Simulation summary

Formula	Symmetry	Functional	Result
CdBaOSe	#186	DD-RSH-CAM	calculated Eg 3.15 eV
AgAuZr2	#139	DFT-HSE06	V/N 19.6 Å3/atom